Calculated properties

Crystal & Symmetry & Case & Theory & Remark & Result \\
\hline
ordered Ta$_{1.5}$Nb$_{0.5}$Ru & Pm, no. 6 & - & r2SCAN & - & lattice constant a 4.502 Å; lattice constant b 4.516 Å; lattice constant c 5.362 Å; density 14.06 g/cm³; mean distance to the nearest neighbour 2.743 Å \\
LuSbO4 & I41/a & - & BEEF-vdW & - & electron effective mass 0.35 electron masses \\
arsenic trichloride (AsCl$_3$) & R$\bar{3}$, no. 148 & at 6 GPa & HSE06+D3 & - & computed smallest direct gap 4.429 eV \\
ordered FeNi$_2$Se$_{0.5}$S$_{1.5}$ & Cm, no. 8 & - & HSE06 & doubtful: it includes the strain energy of another functional's geometry & formation energy -0.04 eV per atom \\
C8H18N2O4 & C2/m & at 2 GPa & PET-OMat-S+D3(BJ) (machine-learned potential) & without LO-TO splitting & highest zone-center phonon 3093 cm⁻¹ \\
Fe6Co & R-3m & at 1.5 GPa & r2SCAN & - & density of states within about 0.2 eV of the Fermi level 0.514 states/eV per atom; spin polarisation near the Fermi level -42.27 %; largest spin moment on one atom 2.783 μB \\
Mg$_2$BeCd$_3$S$_6$ & P3m1, no. 156 & - & DD-r²SCANH & - & computed smallest direct gap 3.184 eV \\
ordered W$_3$Se$_{0.5}$S$_{1.5}$ & Amm2, no. 38 & - & rVV10 & - & formation energy 0.00 eV per atom \\
CdAu2Ga & P63/mmc & - & SevenNet-l3i5 (machine-learned potential) & - & lowest optical phonon at the zone centre (negative if imaginary) 31.69 cm⁻¹ \\
Ti$_2$W$_3$O$_{12}$ & Pbcn, no. 60 & - & PBEsol & - & longitudinal speed of sound in a polycrystal 4.695 km/s; transverse speed of sound in a polycrystal 2.529 km/s; elastic Debye temperature 325.3 K \\
MgScZn & P4/nmm & - & PBEsol & - & bulk modulus 58 GPa \\
TiNbGaC & P$\bar{6}$m2, no. 187 & - & PET-OMat-S (machine-learned potential) & - & lowest optical phonon at the zone centre (negative if imaginary) 84.76 cm⁻¹ \\